Calculated properties

- ordered In0.5Al0.5Sb in Cmmm, orthorhombic: optB88-vdW (remark: doubtful) DOS within ~0.2 eV of EF 0.481 states/eV per atom, Fermi velocity averaged over the Fermi surface 8.261 10⁵ m/s
- Al4Ga2Sb5As in R3: PBEsol average electron effective mass 0.14 m0
- Ir2RhAl3 in Cmmm, orthorhombic, -2% biaxial strain in the (001) plane: MACE-MPA-0 (machine-learned potential) (remark: without LO-TO splitting) highest phonon wavenumber at q = 0 (without LO–TO splitting) 347 cm⁻¹
- MgSnPbAs2 in Cm, monoclinic: PBEsol DOS within ~0.4 eV of EF 0.275 states/eV per atom, highest Gamma-point phonon wavenumber of the calculated cell 200.1 cm⁻¹, mixing energy relative to MgSn2As2 and MgPb2As2 in the R-3m structure 5.026 meV/atom